Calculated properties

rhombohedral Ca2Pd3Bi in R-3m was studied in r2SCAN meta-GGA, where its G-modulus equals 29.6 GPa, its Young's modulus equals 79.6 GPa, its Poisson's ratio ν equals 0.34, its density ρ equals 7.97 g/cc, its bulk modulus −V(∂P/∂V) equals 83.8 GPa and its universal anisotropic index equals 0.63.
tetragonal CaAgIn3 in I4mm was studied in r2SCAN meta-GGA, where its G-modulus equals 23.7 GPa, its Young's modulus equals 61.8 GPa, its Poisson's ratio ν equals 0.30, its density ρ equals 6.44 g/cc, its bulk modulus −V(∂P/∂V) equals 52.4 GPa and its universal anisotropic index equals 0.29.
hcp Re in P63/mmc was studied in r2SCAN meta-GGA, where its G-modulus equals 182 GPa, its Young's modulus equals 472 GPa, its Poisson's ratio ν equals 0.30, its density ρ equals 21 g/cc, its bulk modulus −V(∂P/∂V) equals 388 GPa and its universal anisotropic index equals 0.13. Experiment gives it a shear modulus of 176 GPa (polycrystal, 293 K), a Young's modulus of 462 GPa (hcp), a Poisson's ratio of 0.296 (polycrystal, 293 K), a density of 21 g/cm³ (hex) and a bulk modulus of 372 GPa (hcp).
Within r2SCAN meta-GGA, YMgCu in C2/m is found to have a G-modulus of 20.0 GPa, a Young's modulus of 53.8 GPa, a Poisson's ratio ν of 0.35, a density ρ of 4.50 g/cc, a bulk modulus −V(∂P/∂V) of 58.7 GPa and a universal anisotropic index of 5.2.
orthorhombic SrBi2S4 in Cmcm was studied in r²SCAN+rVV10, where its G-modulus equals 27.2 GPa, its Young's modulus equals 71.3 GPa, its Poisson's ratio ν equals 0.31, its density ρ equals 5.78 g/cc, its bulk modulus −V(∂P/∂V) equals 62.9 GPa and its universal anisotropic index equals 0.61.
Within r2SCAN meta-GGA, La(H2PO2)3 in P-1 is found to have a G-modulus of 14.2 GPa, a Young's modulus of 36.9 GPa, a Poisson's ratio ν of 0.30, a density ρ of 2.84 g/cc, a bulk modulus −V(∂P/∂V) of 29.3 GPa and a universal anisotropic index of 1.2.
hexagonal Hf3Ti2Sn3 in P63/mcm was studied in r2SCAN meta-GGA, where its G-modulus equals 58.8 GPa, its Young's modulus equals 152 GPa, its Poisson's ratio ν equals 0.30, its density ρ equals 10.1 g/cc, its bulk modulus −V(∂P/∂V) equals 124 GPa and its universal anisotropic index equals 0.57.
Within r2SCAN meta-GGA, LaRh2SnP in P4/nmm is found to have a G-modulus of 54.5 GPa, a Young's modulus of 143 GPa, a Poisson's ratio ν of 0.31, a density ρ of 8.36 g/cc, a bulk modulus −V(∂P/∂V) of 128 GPa and a universal anisotropic index of 0.06.
Within r2SCAN meta-GGA, cubic TiNiAuAl in F-43m is found to have a G-modulus of 28.1 GPa, a Young's modulus of 79.9 GPa, a Poisson's ratio ν of 0.42, a density ρ of 9.42 g/cc, a bulk modulus −V(∂P/∂V) of 165 GPa and a universal anisotropic index of 7.1.
BaMnNiP2 in I-4m2 was studied in r2SCAN meta-GGA, where its G-modulus equals 39.4 GPa, its Young's modulus equals 99.1 GPa, its Poisson's ratio ν equals 0.26, its density ρ equals 5.35 g/cc, its bulk modulus −V(∂P/∂V) equals 68.0 GPa and its universal anisotropic index equals 0.29.
monoclinic Cu2(AsO4)Cl in P21/m was studied in r2SCAN meta-GGA, where its G-modulus equals 30.6 GPa, its Young's modulus equals 80.2 GPa, its Poisson's ratio ν equals 0.31, its density ρ equals 4.46 g/cc, its bulk modulus −V(∂P/∂V) equals 62.6 GPa and its universal anisotropic index equals 1.7.
Within r2SCAN meta-GGA, tetragonal Ca2CuAl7 in P-4m2 is found to have a G-modulus of 40.7 GPa, a Young's modulus of 101 GPa, a Poisson's ratio ν of 0.24, a density ρ of 2.75 g/cc, a bulk modulus −V(∂P/∂V) of 64.6 GPa and a universal anisotropic index of 0.17.
monoclinic Ba2InTaS6 in P21/c was studied in r²SCAN+rVV10, where its G-modulus equals 28.3 GPa, its Young's modulus equals 75.2 GPa, its Poisson's ratio ν equals 0.33, its density ρ equals 5.24 g/cc, its bulk modulus −V(∂P/∂V) equals 74.0 GPa and its universal anisotropic index equals 0.35.
Within r2SCAN meta-GGA, rhombohedral CaSnS3 in R-3 is found to have a G-modulus of 25.7 GPa, a Young's modulus of 67.8 GPa, a Poisson's ratio ν of 0.32, a density ρ of 3.53 g/cc, a bulk modulus −V(∂P/∂V) of 62.4 GPa and a universal anisotropic index of 0.57.
triclinic CuGeF6 in P-1 was studied in r2SCAN meta-GGA, where its G-modulus equals 29.1 GPa, its Young's modulus equals 69.2 GPa, its Poisson's ratio ν equals 0.19, its density ρ equals 4.44 g/cc, its bulk modulus −V(∂P/∂V) equals 32.3 GPa and its universal anisotropic index equals 2.5.
rhombohedral Ca4Pt2Cu in R-3m was studied in r2SCAN meta-GGA, where its G-modulus equals 23.3 GPa, its Young's modulus equals 61.1 GPa, its Poisson's ratio ν equals 0.31, its density ρ equals 6.06 g/cc, its bulk modulus −V(∂P/∂V) equals 53.6 GPa and its universal anisotropic index equals 0.20.